Calculated properties

[HSE] HfO₂ (polar orthorhombic, No. 29) doped with La and V on 6.25% and 6.25% of the cation sites respectively, σ = 0, Hf₂₈La₂V₂O₆₄ SQS (one configuration), monodomain, direction 1 = longest axis, direction 3 = +P defined from the fluorite structure (remark: not checked against measurements; uncertain, as one strain is very soft): 31 component of the piezoelectric strain tensor d = -6.4 pm/V, 32 component of the piezoelectric strain tensor d = -1.7 pm/V, 15 component of the piezoelectric strain tensor d = 15.2 pm/V, 24 component of the piezoelectric strain tensor d = 11.9 pm/V